With r2SCAN+rVV10, we obtain for C28H22Cl2N4O8Re2 [P-1] a formation energy per atom of -0.30 eV/atom. With DFT-r2SCAN, we obtain for Hf2Co2Ni5 [C2/m] a formation energy per atom of -0.36 eV/atom. With DFT-r2SCAN, we obtain for MgPd5S [P4/mmm] a formation energy per atom of -0.45 eV/atom. With DFT-r2SCAN, we obtain for Ca2Sc2Sn2O [I4/mmm] a formation energy per atom of -1.55 eV/atom. Calculations on AlH4 [P-31m] with r2SCAN+rVV10 yield a formation energy per atom of -0.02 eV/atom. With DFT-r2SCAN, we obtain for PdAu2 [R-3m] a formation energy per atom of -0.06 eV/atom. With r2SCAN+rVV10, we obtain for C21H30AgF6Sb [R3] a formation energy per atom of -0.36 eV/atom. Calculations on Pt2Cu3Zn3 [Pmmm] with DFT-r2SCAN yield a formation energy per atom of -0.36 eV/atom. With DFT-r2SCAN, we obtain for KZn3(CO3)4 [R32] a formation energy per atom of -1.52 eV/atom. With r2SCAN+U, we obtain for MgFeCrO4 [Imma] a formation energy per atom of -2.35 eV/atom. Calculations on Li6GeO4Br2 [F-43m] with DFT-r2SCAN yield a formation energy per atom of -2.00 eV/atom. Calculations on Cs3TcF7 [P4/mbm] with DFT-r2SCAN yield a formation energy per atom of -2.88 eV/atom.